{"compound": "thermal ALD of HfSi on Si-terminated HfSi(210) (axes b < c < a) from HfCp2Cl2, then SiH3N(CH3)2", "system": "doses: 10 Pa for 2 s then 100 Pa for 10 s, with 5 s purges", "method": "a mean-field microkinetic model on r2SCAN+rVV10//rev-vdW-DF2 (worse than guessing on published processes)", "remark": "this model missed its lab check; the model has no sink for the precursor's carbon, so any that stays limits growth; no growth of HfSi, with solid SiC favoured; that may be false, as this functional puts deposition too far uphill", "net Hf deposition per ALD cycle at 400 °C [atoms/nm²]": 0.00, "net Si deposition per ALD cycle at 400 °C [atoms/nm²]": 0.00}
{"compound": "thermal ALD process for HfN with HfF4 as the first precursor and (CH3)3CNH2 as the second reactant on Hf- and N-co-terminated HfN(100)", "system": "doses: 10 Pa for 2 s then 100 Pa for 10 s, with 5 s purges", "method": "a mean-field microkinetic model on optB88-vdW//rev-vdW-DF2 (worse than guessing on published processes)", "remark": "this model missed its lab check; the model lacks some of a nitride's states, so a lack of growth may be false; no growth of HfN; that may be false, as this functional puts deposition too far uphill", "net Hf deposition per ALD cycle at 100 °C [atoms/nm²]": 0.00, "net N deposition per ALD cycle at 100 °C [atoms/nm²]": 0.00, "net Hf deposition per ALD cycle at 200 °C [atoms/nm²]": 0.00, "net N deposition per ALD cycle at 200 °C [atoms/nm²]": 0.00, "net Hf deposition per ALD cycle at 300 °C [atoms/nm²]": 0.00, "net N deposition per ALD cycle at 300 °C [atoms/nm²]": 0.00}